At the PBE level, YAgGe in #189 shows a computed band gap of 0.00 eV.
At the PBE level, CoRu in #67 (on the lattice of CoFe) shows a computed band gap of 0.00 eV.